Calculated properties

When neutral Ti on the Mo site in TiMoCN in P-3m1, #164 (32-atom cell) is calculated with OFR2, the density of states within about 0.4 eV of the Fermi energy is 0.486 states/eV per atom.
When O-site P (4-fold site) in barium tantalum oxide Ba4Ta2O9 in P63/m, #176 (1 in 18) is calculated with vdW-DF2 (remark: doubtful: differences from other cells or methods may come from unequal k-meshes, smearings or other settings), the largest on-site spin moment is 0.773 Bohr magnetons.
We ran r2SCAN on a (110)-oriented surface of Co-Ni-Zn compound CoNiZn2 in Fm-3m, #225 (8.0 Å film) (remark: doubtful: it includes the strain energy of another functional's geometry) and found that its surface energy σ is 1.48 J m-2.
When a (10-10)-oriented surface of lanthanum platinum arsenide La2PtAs2 in P63/mmc, #194 (3.8 Å film) is calculated with r2SCAN, the electron affinity (EA) is 2.63 eV.
When W2Ir3Co3 in Amm2 is calculated with HISS (remark: doubtful: the cell isn't fully relaxed), the density of states within about 0.4 eV of the Fermi energy is 0.274 states/eV per atom, the spin polarisation of the electronic states near the Fermi level is 34.52 % and the largest on-site spin moment is 2.131 Bohr magnetons.
When a neutral Zr-site vacancy (site 1 of 2) in zirconium titanium nitride Zr3TiN4 in Cmmm, #65 (32-atom cell) is calculated with HSE06, the density of states within about 0.4 eV of the Fermi energy is 0.265 states/eV per atom.
When the Ir-Pt-Zn compound IrPt2Zn in Cmmm, #65 is calculated with PBEsol, the density of states within about 0.4 eV of the Fermi energy is 0.711 states/eV per atom.
We ran LDA on the Cs-Rb-In compound CsRb2In9 in I-4m2, #119 (remark: doubtful: it includes the strain energy of another functional's geometry) and found that its mixing enthalpy with respect to I-4m2 CsIn3 and I-4m2 RbIn3 is 4.250 meV atom⁻¹.
When the (110) surface of Rh3Pd in P4/mmm (3.8 Å film) is calculated with HSE06, the vacuum work function is 5.03 eV.
When the (101) surface of Ca5Mg4Y in P4/mmm (3.8 Å film) is calculated with HSE06 (remark: doubtful: it includes the strain energy of another functional's geometry), the surface energy σ is 0.66 J m-2.
We ran PBEsol on the (101) surface of Cr2B in I4/mcm (6.5 Å film) and found that its surface energy σ is 3.87 J m-2.
We ran PBEsol on Al3PAs2 in C2, #5 and found that its hole eff. mass (directional harmonic avg.) is 0.269 mₑ, its isotropic shear modulus μ (Hill approximation) is 41.55 GPa, its isotropic Young's modulus in the Voigt–Reuss–Hill (VRH) scheme is 105.6 GPa, its polycrystalline Poisson's ratio ν (Hill average) is 0.271 and its Vickers hardness (empirical model) is 6.273 GPa.